DFT results

Al incorporated in place of trivalent Si (bonded to three O) near the interface between SiO2 and basal-plane 4H-SiC, 4.6 Å into the a-SiO2 from interface 1, (0001) Si face of 4H-SiC in contact with SiO2 / HSE06 (remark: one site in one model; shallow levels aren't counted) / most stable charge state from the VBM to the CBM of 4H-SiC 0.00 e